The initial uptake of SiHCl3 with no inhibitor on clean Ge(100)-p(2×2) with buckled dimers vs. amorphous SiO2 with 4.1 OH/nm² (precursor gas at 10 Pa) was studied in transition-state theory on r²SCAN+rVV10 (no better than guessing on published processes) (remark: this method missed its lab check on sticking probabilities; first steps on ideal surfaces, not a film's selectivity; one patch of a glass that a learned potential made; the slab has a lower form; this approach missed its lab check on selectivity), where its log10 of the uptake rate on bare Ge over that on SiO2 (400 °C) equals 2.5.